Calculated properties

formula  system  theory  remark  minimum segregation energy over all sites, relative to the most stable bulk Mo site (negative if bound) [eV]
C solutes at the symmetric Σ3 (111)[1-10] tilt boundary in bcc Mo  solute coverage 1.45 atoms/nm²  RPBE  the same calculation in r2SCAN missed its lab check  -2.22